- isolated neutral Ca–Y atom pair, lowest electronic state found, relative to the separated-atom limit: scalar-relativistic MP2 (remark: not checked against measurements; less sure, as one determinant describes the pair poorly) pair interaction energy at an interatomic distance of 2.2 Å 2.841 eV, pair interaction energy at an interatomic distance of 2.4 Å 2.037 eV
- SiI4_ads → SiI3_ads + I_ads on silicon-terminated TaSi2(10-12): optB88-vdW//rev-vdW-DF2 (remark: the same calculation in rev-vdW-DF2 missed its lab check; it probably has a faster way to split) Ea from the adsorbed reactant 0.03 eV, transition-state level on the energy profile, with the gas-phase reactant as zero -0.84 eV
- CH3NH2 adsorbed on Ir(111): r2SCAN+rVV10//rev-vdW-DF2 (remark: the same calculation in rev-vdW-DF2 missed its lab check on binding energies) adsorption free energy in the harmonic approximation at 200 °C and 10 Pa -0.43 eV, adsorption free energy in the harmonic approximation at 300 °C and 10 Pa -0.18 eV, adsorption free energy in the harmonic approximation at 400 °C and 10 Pa 0.07 eV
- silicon (Si) [Fd-3m], primary knock-on silicon atom, [1 0.28 0.54] recoil in a 144-atom cell at 0 K, 4-fold Si coordination, launched 26° from the vector to a bonded neighbour, initial line of flight passing 1.0 Å from the Si atom 2.1 Å ahead: r2SCAN molecular dynamics peak kinetic energy of the most energetic secondary recoil for a primary recoil of 6.91 eV 3.0 eV, peak kinetic energy of the most energetic secondary recoil for a primary recoil of 8.29 eV 3.4 eV, peak kinetic energy of the most energetic secondary recoil for a primary recoil of 9.95 eV 4.0 eV, peak kinetic energy of the most energetic secondary recoil for a primary recoil of 11.9 eV 4.8 eV, peak kinetic energy of the most energetic secondary recoil for a primary recoil of 14.3 eV 5.7 eV, peak kinetic energy of the most energetic secondary recoil for a primary recoil of 17.2 eV 6.7 eV